Simulation summary

Calculations on a layer of atomic H on the stepped Rh(211) surface (15.5 H atoms/nm²) with BEEF-vdW on rescaled rev-vdW-DF2 geometries (remark: the same calculation in rev-vdW-DF2 missed its lab check on pure metals) yield an average adsorption energy per hydrogen atom relative to ½ H2(g), exothermic adsorption negative of -0.26 eV.